[r2SCAN] rhombohedral Ba₇Ru₄O₁₅Br₂ [R-3m], 99Ru Mössbauer resonance: mean isomer shift δ with respect to metallic ruthenium = -0.13 mm/s
[r2SCAN] orthorhombic Hf₃Nb₃Ru₁₀B₄ [Amm2], 99Ru Mössbauer resonance: mean isomer shift δ with respect to metallic ruthenium = -0.13 mm/s
[r2SCAN] MgTa5Ru6 [Immm], 99Ru Mössbauer spectrum: mean isomer shift δ with respect to metallic ruthenium = -0.09 mm/s
[r2SCAN] CuRuO(AsO4) [P-1], 99Ru Mössbauer spectrum: mean isomer shift δ with respect to metallic ruthenium = -0.56 mm/s
[r2SCAN] tetragonal Ru₅Pt₄ [I4/mmm], 99Ru Mössbauer resonance: mean isomer shift δ with respect to metallic ruthenium = -0.16 mm/s
[r2SCAN] monoclinic Cr₂Ru₃Ir₃ [Pm], 99Ru Mössbauer resonance: mean isomer shift δ with respect to metallic ruthenium = -0.04 mm/s
[r2SCAN] tetragonal Sc₄Ru₅Al [P4/mmm], 99Ru Mössbauer resonance: mean isomer shift δ with respect to metallic ruthenium = -0.18 mm/s
[r2SCAN] orthorhombic MgZr₅Ru₆ [Immm], 99Ru Mössbauer resonance: mean isomer shift δ with respect to metallic ruthenium = -0.11 mm/s
[r2SCAN] cubic Hf₆Ru₇Ga₁₆ [Fm-3m], 99Ru Mössbauer resonance: mean isomer shift δ with respect to metallic ruthenium = -0.37 mm/s
[r2SCAN] trigonal PdRu₂O₆ [P321], 99Ru Mössbauer resonance: mean isomer shift δ with respect to metallic ruthenium = -0.21 mm/s
[r2SCAN] orthorhombic Ta₃Ru₄Ge [Pmmm], 99Ru Mössbauer resonance: mean isomer shift δ with respect to metallic ruthenium = -0.17 mm/s
[r2SCAN] orthorhombic NiRu₃Ga₄ [Pmmm], 99Ru Mössbauer resonance: mean isomer shift δ with respect to metallic ruthenium = -0.60 mm/s
[r2SCAN] FeRu3Si2 [P4/mmm], 99Ru Mössbauer spectrum: mean isomer shift δ with respect to metallic ruthenium = -0.37 mm/s
[r2SCAN] tetragonal Ru₅Al₄Ge [P4/mmm], 99Ru Mössbauer resonance: mean isomer shift δ with respect to metallic ruthenium = -0.44 mm/s
[r2SCAN] orthorhombic Hf₄Ru₃Pd [Pmmm], 99Ru Mössbauer resonance: mean isomer shift δ with respect to metallic ruthenium = -0.05 mm/s
[r2SCAN] Ru5Ir [Cm], 99Ru Mössbauer spectrum: mean isomer shift δ with respect to metallic ruthenium = -0.01 mm/s
[r2SCAN] Nb5Ru6Cu [Immm], 99Ru Mössbauer spectrum: mean isomer shift δ with respect to metallic ruthenium = -0.05 mm/s
[r2SCAN] tetragonal Sc₂CoRu₅B₂ [P4/mbm], 99Ru Mössbauer resonance: mean isomer shift δ with respect to metallic ruthenium = -0.15 mm/s
[r2SCAN+rVV10] triclinic MgRu₂O₈ [P1], 99Ru Mössbauer resonance: mean isomer shift δ with respect to metallic ruthenium = 0.74 mm/s
[r2SCAN] tetragonal V₄Ru₅Zn [P4/mmm], 99Ru Mössbauer resonance: mean isomer shift δ with respect to metallic ruthenium = -0.02 mm/s
[r2SCAN] orthorhombic Sc₂HfRu₃Si₃ [Amm2], 99Ru Mössbauer resonance: mean isomer shift δ with respect to metallic ruthenium = -0.26 mm/s
[r2SCAN] tetragonal Ti₂Ru₃Ga [P4/mmm], 99Ru Mössbauer resonance: mean isomer shift δ with respect to metallic ruthenium = -0.19 mm/s
[r2SCAN] rhombohedral Zr₃Ru₄Sn [R-3m], 99Ru Mössbauer resonance: mean isomer shift δ with respect to metallic ruthenium = -0.30 mm/s
[r2SCAN] triclinic Mg₂Ru₇O₁₈ [P-1], 99Ru Mössbauer resonance: mean isomer shift δ with respect to metallic ruthenium = -0.09 mm/s
[r2SCAN] tetragonal Nb₄Ru₅In [P4/mmm], 99Ru Mössbauer resonance: mean isomer shift δ with respect to metallic ruthenium = -0.11 mm/s
[r2SCAN] V3Ru7 [Immm], 99Ru Mössbauer spectrum: mean isomer shift δ with respect to metallic ruthenium = 0.05 mm/s
[r2SCAN] orthorhombic NbNiRu [Amm2], 99Ru Mössbauer resonance: mean isomer shift δ with respect to metallic ruthenium = 0.02 mm/s
[r2SCAN] orthorhombic Ta₃VRu₄ [Pmmm], 99Ru Mössbauer resonance: mean isomer shift δ with respect to metallic ruthenium = -0.01 mm/s
[r2SCAN] tetragonal Sc₂Ru₅ZnSi₂ [P4/mbm], 99Ru Mössbauer resonance: mean isomer shift δ with respect to metallic ruthenium = -0.36 mm/s
[r2SCAN] tetragonal Zr₂FeRu₅B₂ [P4/mbm], 99Ru Mössbauer resonance: mean isomer shift δ with respect to metallic ruthenium = -0.15 mm/s
[r2SCAN+rVV10] cubic RuO₄, 99Ru Mössbauer resonance: mean isomer shift δ with respect to metallic ruthenium = 1.07 mm/s
[r2SCAN] rhombohedral Sc₃HfRu₄ [R-3m], 99Ru Mössbauer resonance: mean isomer shift δ with respect to metallic ruthenium = -0.11 mm/s